Crystal & Space group & Functional & Superconducting transition temperature from isotropic Eliashberg theory [K] \\
\hline
Pb$_{3}$CdHg & I4mm & isotropic Eliashberg theory in PBEsol & 3.6 \\